Simulation summary

According to r2SCAN, neutral Pb on the Zn site in hexagonal La5ZnPb3 [P63/mcm, hexagonal] (36-atom cell) has a DOS near E_F (about ±0.4 eV) of 0.967 states/eV per atom.
According to MS1, Cd at the Hf position in rock-salt HfN (6.25% Cd) has a DOS near E_F (about ±0.4 eV) of 0.276 states/eV per atom.